DFT results

NaFeTiF6 in P321 by PBE+U → net spin moment 0.26 μB/atom
potassium hexachloromolybdate(IV) (K2MoCl6) in Fm-3m, +2.25% biaxial strain in the (111) plane, other dimensions held by GGA-PBEsol → net spin moment 0.22 μB/atom
L10 NiFe, started as P4/mmm by GGA-PBEsol → net spin moment 1.57 μB/atom; vs experiment: Fe0.5Ni0.5 (alloy, Fm-3m): saturation moment per atom 1.56 μB (single crystal, 300 K, disordered, volume magnetization)
AuCu2Co in F-43m by r2SCAN+rVV10 → net spin moment 0.51 μB/atom